Calculations on Sr on Hf's site next to a vacancy of O in monoclinic HfO2 [P21/c] with HSE06 hybrid DFT (remark: shallow levels aren't counted) yield a most negative thermodynamically stable charge state of -2 e.
With HSE06 hybrid DFT, we obtain for Sc on Zr's site next to Si on Zr's site in monoclinic ZrO2 [P21/c] (remark: some electrons of Sc_Zr–Si_Zr(-3) may be the host's own; shallow levels aren't counted) a most negative thermodynamically stable charge state of -3 e.
Calculations on a defect pair of a substitutional Sc impurity at the Hf site and a substitutional Ta impurity at the Hf site in monoclinic ordered Hf0.5Zr0.5O2 [No. 7] (ordered arrangement of the alloy atoms) with HSE06 hybrid DFT (remark: some electrons of Sc_Hf–Ta_Hf(-5) may be the host's own; shallow levels aren't counted) yield a most negative thermodynamically stable charge state of -5 e.